formula & system & functional & remark & result \\
\hline
amorphous InGaZnO4 of low density (5.53 g/cm³) & Zn atom (bonded to 4 O at 1.96 to 2.06 Å), defect-free, quenched sample 2 & r²SCAN with semicore states & such values missed their lab check; a learned potential made the glass; the sign means little, as η is near 1 & C_Q(⁶⁷Zn) -11.8 MHz \\
amorphous In-Ga-Zn-O (In:Ga:Zn = 1:1:2) & Zn atom (neighbours O at 1.80, 1.87 and 2.01 Å; nearest metal In at 2.81 Å; 2.45 Å from the defect) at an O vacancy (charge +2; the missing O was bonded to 3 In and 1 Zn; nearest metals In at 2.1 Å, In at 2.2 Å, Zn at 2.4 Å, In at 2.8 Å and Zn at 3.5 Å) & HSE06 on r²SCAN geometries & such values missed their lab check; a learned potential made the glass; includes a lasting rearrangement of the glass & C_Q(⁶⁷Zn) 50.8 MHz; EFG asymmetry parameter η 0.82 \\
amorphous In-Zn oxide (In:Zn = 1:3) & Zn atom (bonded to 5 O at 1.95 to 2.20 Å), defect-free, quenched sample 3 & r²SCAN with semicore states & such values missed their lab check; a learned potential made the glass & C_Q(⁶⁷Zn) -17.6 MHz \\
amorphous In-Ga-Zn oxide (In:Ga:Zn = 2:2:1) & Zn atom (bonded to 4 O; 3.08 Å from the defect) at interstitial H (charge +1; as a hydroxyl; nearest metals Zn at 2.3 Å, Zn at 2.5 Å, In at 2.7 Å, Ga at 2.9 Å and Ga at 3.0 Å) & HSE06 on r²SCAN geometries & such values missed their lab check; a learned potential made the glass; includes a lasting rearrangement of the glass & C_Q(⁶⁷Zn) -21.0 MHz \\
a-In-Zn-O (cation ratio In:Zn = 1:1) & Zn atom (bonded to 4 O and 1 H; to 4 O without the defect; 1.82 Å from the defect) at interstitial H (charge -1; as H on metal; nearest metals Zn at 1.6 Å, Zn at 1.8 Å, In at 2.6 Å, In at 2.8 Å and Zn at 3.2 Å) & LAK on r²SCAN geometries & such values missed their lab check; a learned potential made the glass; usually not the lowest form at this charge; includes a lasting rearrangement of the glass; the sign means little, as η is near 1 & C_Q(⁶⁷Zn) 14.1 MHz \\
a-Ga-Zn-O (cation ratio Ga:Zn = 2:1) & Zn atom (bonded to 4 O; 3.75 Å from the defect) at an O vacancy holding one H (charge +1; as H on metal; the missing O was bonded to 3 Ga; nearest metals Ga at 1.8 Å, Ga at 2.0 Å, Ga at 2.3 Å, Ga at 3.3 Å and Zn at 3.4 Å) & HSE06 on r²SCAN geometries & such values missed their lab check; a learned potential made the glass & C_Q(⁶⁷Zn) -10.1 MHz \\
amorphous In-Ga-Zn oxide (In:Ga:Zn = 3:1:2) & Zn atom (bonded to 4 O at 1.94 to 2.07 Å), defect-free, quenched sample 6 & LAK on r²SCAN geometries & such values missed their lab check; a learned potential made the glass & C_Q(⁶⁷Zn) -15.6 MHz \\
amorphous In-Ga-Zn oxide (In:Ga:Zn = 1:1:4) & Zn atom (bonded to 3 O and 1 H; to 4 O without the defect; 1.83 Å from the defect) at an O vacancy holding one H (charge +1; as H on metal; the missing O was bonded to 1 In and 3 Zn; nearest metals Zn at 1.9 Å, Zn at 1.9 Å, Zn at 1.9 Å, In at 2.4 Å and Zn at 3.4 Å) & LAK on r²SCAN geometries & such values missed their lab check; a learned potential made the glass & C_Q(⁶⁷Zn) 26.2 MHz \\
a-Ga-Zn-O (cation ratio Ga:Zn = 1:1) & Zn atom (bonded to 4 O; 3.88 Å from the defect) at interstitial H (charge +1; as a hydroxyl; nearest metals Ga at 2.4 Å, Ga at 2.4 Å, Ga at 2.9 Å, Ga at 3.1 Å and Ga at 3.7 Å) & LAK on r²SCAN geometries & such values missed their lab check; a learned potential made the glass & C_Q(⁶⁷Zn) -30.4 MHz \\
amorphous In-Ga-Zn-O (In:Ga:Zn = 1:3:6) & Zn atom (bonded to 4 O and 1 H; to 4 O without the defect; 1.83 Å from the defect) at an O vacancy holding one H (charge -1; as H on metal; the missing O was bonded to 1 In and 2 Zn; nearest metals Zn at 1.8 Å, In at 2.1 Å, Zn at 2.8 Å, Zn at 2.8 Å and Zn at 3.0 Å) & DFT (r2SCAN) & such values missed their lab check; a learned potential made the glass; it may ionize in a larger cell; metals trap two of the electrons, and in HSE06 such forms are almost never as stable as charge +1 & C_Q(⁶⁷Zn) -10.9 MHz; EFG asymmetry parameter η 0.57 \\
amorphous In-Ga-Zn oxide (In:Ga:Zn = 5:1:6) & Zn atom (bonded to 3 O; to 4 O without the defect; 1.88 Å from the defect) at an O vacancy (charge 0; the missing O was bonded to 1 In and 3 Zn; nearest metals In at 1.5 Å, Zn at 1.8 Å, Zn at 1.9 Å, Zn at 2.6 Å and Zn at 3.0 Å) & HSE06 on r²SCAN geometries & such values missed their lab check; a learned potential made the glass; the sign means little, as η is near 1 & C_Q(⁶⁷Zn) -23.0 MHz \\
amorphous In-Ga-Zn oxide (In:Ga:Zn = 4:1:1) & Zn atom (bonded to 5 O; to 4 O without the defect; 2.82 Å from the defect) at interstitial H (charge +1; as a hydroxyl; nearest metals Zn at 2.2 Å, Zn at 2.3 Å, In at 2.7 Å, In at 2.7 Å and In at 2.8 Å) & HSE06 on r²SCAN geometries & such values missed their lab check; a learned potential made the glass; includes a lasting rearrangement of the glass & C_Q(⁶⁷Zn) 15.4 MHz \\
amorphous In-Ga-Zn-O (In:Ga:Zn = 10:1:1) & Zn atom (bonded to 4 O; 2.76 Å from the defect) at an O vacancy holding two H (charge +2; as one H on metal and a hydroxyl; the missing O was bonded to 2 In, 1 Ga and 1 Zn; nearest metals In at 2.1 Å, Zn at 2.2 Å, In at 2.2 Å, Ga at 2.4 Å and Ga at 3.7 Å) & HSE06 on r²SCAN geometries & such values missed their lab check; a learned potential made the glass & C_Q(⁶⁷Zn) 28.7 MHz \\
amorphous In-Zn oxide (In:Zn = 1:2) & Zn atom (bonded to 4 O at 1.90 to 2.06 Å), defect-free, quenched sample 1 & HSE06 on r²SCAN geometries & such values missed their lab check; a learned potential made the glass; the sign means little, as η is near 1 & C_Q(⁶⁷Zn) -20.8 MHz \\
a-Ga-Zn-O (cation ratio Ga:Zn = 1:2) & Zn atom (bonded to 4 O; 2.87 Å from the defect) at an O vacancy (charge +2; the missing O was bonded to 4 Zn; nearest metals Zn at 2.1 Å, Zn at 2.4 Å, Zn at 2.5 Å, Zn at 2.9 Å and Ga at 3.0 Å) & HSE06 on r²SCAN geometries & such values missed their lab check; a learned potential made the glass; includes a lasting rearrangement of the glass & C_Q(⁶⁷Zn) 21.5 MHz \\
a-In-Zn-O (cation ratio In:Zn = 2:1) & Zn atom (bonded to 4 O at 1.91 to 2.12 Å), defect-free, melt-quenched sample 1 & DFT (r2SCAN) & such values missed their lab check; a learned potential made the glass & C_Q(⁶⁷Zn) 21.1 MHz; EFG asymmetry parameter η 0.66 \\
amorphous In-Ga-Zn-O (In:Ga:Zn = 2:1:1) & Zn atom (bonded to 3 O and 1 H; to 4 O without the defect; 2.20 Å from the defect) at an O vacancy holding two H (charge 0; as two H on metals; the missing O was bonded to 2 In and 2 Zn; nearest metals Zn at 2.0 Å, In at 2.1 Å, In at 2.2 Å, Zn at 2.5 Å and Zn at 3.4 Å) & HSE06 on r²SCAN geometries & such values missed their lab check; a learned potential made the glass & C_Q(⁶⁷Zn) 53.8 MHz \\
amorphous In-Ga-Zn-O (In:Ga:Zn = 5:1:3) & Zn atom (bonded to 4 O; 3.57 Å from the defect) at interstitial H (charge -1; as H on metal; nearest metals In at 1.8 Å, In at 2.3 Å, In at 2.4 Å, Zn at 2.7 Å and In at 3.4 Å) & DFT (r2SCAN) & such values missed their lab check; a learned potential made the glass; usually not the lowest form at this charge; includes a lasting rearrangement of the glass & C_Q(⁶⁷Zn) 19.8 MHz; EFG asymmetry parameter η 0.52 \\
amorphous In-Ga-Zn-O (In:Ga:Zn = 3:1:1) & Zn atom (bonded to 3 O; to 4 O without the defect; 2.06 Å from the defect) at an O vacancy (charge 0; the missing O was bonded to 2 In and 2 Zn; nearest metals In at 1.8 Å, Zn at 2.0 Å, Zn at 2.1 Å, In at 2.4 Å and Zn at 3.2 Å) & HSE06 on r²SCAN geometries & such values missed their lab check; a learned potential made the glass & C_Q(⁶⁷Zn) 24.2 MHz \\
amorphous In-Ga-Zn-O (In:Ga:Zn = 1:3:2) & Zn atom (bonded to 4 O at 1.92 to 2.13 Å), defect-free, melt-quenched sample 5 & r²SCAN with semicore states & such values missed their lab check; a learned potential made the glass & C_Q(⁶⁷Zn) 22.8 MHz \\